Simulation summary

* CuS2 [Pa-3], (001) surface, 11.6 Å film: GGA-PBE calculated E_gap 0.00 eV [observed: bulk CuS2 (pyrite, Pa-3): band gap 0 eV (a metal, no gap)]
* AlGaCo2 [No. 123], (110) slab, 8.1 Å slab: DFT-LDA calculated E_gap 0.00 eV